First-principles data

With HSE06, we obtain for the (112̄0) CdSe surface (P6₃mc) (top layer CdSe, then CdSe, from the bulk band edges) an ionization energy of 6.28 eV. Measurements on CdSe (phase not stated) find an ionisation energy of 6.62 eV (photothreshold).

With r2SCAN, we obtain for the (001) Li₂In surface (Cmcm) (top layer Li₂In, then Li₂In) a tensile surface stress averaged over directions of 0.3 N/m.

With HSE06, we obtain for PdGeO4 (C2/m) a theoretical layer band gap of 3.15 eV.

Calculations on the (010) facet of enargite (Cu₃AsS₄) (top layer CuAsS₂, then Cu₂S₂) with r2SCAN yield an outer atoms move out from slab middle (As) of 0.25 Å and an outer atoms move out from slab middle (Cu) of -0.56 Å.